Computed values

Formula & Space group & Case & expt. & Functional & Remark & Result \\
\hline
triclinic BiGaSe3 & P-1 & neutral vacancy on the Se sublattice (next to 3 Bi), simulation box of 30 atoms & - & hybrid DFT (HSE06) & - & theoretical largest energy gap near the Fermi level 0.867 eV; theoretical energy gap between occupied and unoccupied states 0.867 eV \\
rhombohedral zinc hexafluorostannate & R-3 & substitutional Pb on the Sn site, 1 out of 4 & - & BEEF-vdW & - & theoretical largest energy gap near the Fermi level 2.833 eV; theoretical energy gap between occupied and unoccupied states 2.833 eV \\
tetragonal molybdenum oxytetrachloride & I4 & substitutional vanadium on the Mo site, 1 out of 4 & - & HSEsol & - & theoretical largest energy gap near the Fermi level 1.998 eV; theoretical energy gap between occupied and unoccupied states 1.998 eV; net spin magnetization integrated over the cell 1 μ_B; maximum atom-resolved spin moment 0.429 μ_B \\
arsenopyrite-type iridium pernitride & - & substitutional Cl on the N site (site 2 of 2), 1 out of 32 & - & hybrid DFT (HSE06) & - & theoretical largest energy gap near the Fermi level 0.643 eV; theoretical energy gap between occupied and unoccupied states 0.643 eV \\
triclinic Lu4Zr3O12 & P-1 & substitutional Hf on the Zr site (site 2 of 2), 1 out of 6 & - & DFT (r2SCAN) & - & theoretical largest energy gap near the Fermi level 4.635 eV; theoretical energy gap between occupied and unoccupied states 4.635 eV \\
tetragonal AlB4N5 & I-4 & substitutional Hg on the Al site, 1 out of 4 & - & DSH & - & theoretical largest energy gap near the Fermi level 4.406 eV; theoretical energy gap between occupied and unoccupied states 0.000 eV; net spin magnetization integrated over the cell 1 μ_B; maximum atom-resolved spin moment 0.147 μ_B \\
trigonal ordered InTe0.5Se0.5 & P3m1 & neutral vacancy on the Se sublattice (site 2 of 2), simulation box of 32 atoms & - & PBEsol0 & - & theoretical largest energy gap near the Fermi level 1.139 eV; theoretical energy gap between occupied and unoccupied states 1.139 eV \\
tetragonal La5GaTe8 & I-4 & substitutional Sr on the La site (site 2 of 2), 1 out of 10 & - & hybrid DFT (HSE06) & - & theoretical largest energy gap near the Fermi level 0.895 eV; theoretical energy gap between occupied and unoccupied states 0.000 eV \\
tetragonal MgGa2GeN4 & I-42m & substitutional S on the N site, x_S = 12.5% & - & hybrid DFT (HSE06) & doubtful: the cells may differ in a second way, such as a distortion that only some of them made, so their differences needn't come from the stated change & theoretical largest energy gap near the Fermi level 2.351 eV \\
triclinic Hg2Zn6Se5STe2 & P1 & dopants close together & - & SCAN0 & - & theoretical largest energy gap near the Fermi level 1.914 eV; theoretical energy gap between occupied and unoccupied states 1.914 eV \\
tetragonal SnGe4SiN8 & I-4 & neutral vacancy on the N sublattice (next to 2 Ge and 1 Si), simulation box of 28 atoms & - & DD-RSH-CAM & doubtful: a hybrid seldom loses a moment, so this one has probably kept a false state from its start & theoretical largest energy gap near the Fermi level 1.901 eV; theoretical energy gap between occupied and unoccupied states 0.000 eV; net spin magnetization integrated over the cell 0.000 μ_B; maximum atom-resolved spin moment 0.000 μ_B \\
tetragonal zinc orthotitanate & P4322 & substitutional Si on the Zn site (6-fold site), 1 out of 8 & undoped Zn2TiO4 (cubic inverse spinel, Fd-3m): optical gap 3.44 eV (direct Tauc plot, phase assigned within multiphase powder, diffuse reflectance Tauc plot) & hybrid DFT (HSE06) & - & theoretical largest energy gap near the Fermi level 2.034 eV; theoretical energy gap between occupied and unoccupied states 1.299 eV; net spin magnetization integrated over the cell 2 μ_B; maximum atom-resolved spin moment 0.864 μ_B \\